Simulation summary

Compound & System & Functional & Remark & Attempt frequency ν$_{0}$ (Vineyard) along [001] [THz] & Magnitude of the imaginary mode frequency at the saddle point for the hop along [001] [THz] \\
\hline
Al adatom on the Al/Rh-terminated (110) surface of CsCl-type RhAl & unreconstructed surface & DFT-r2SCAN & not checked against measurements; uses lower magnetic states in which it wasn't relaxed & 68 & 2.1 \\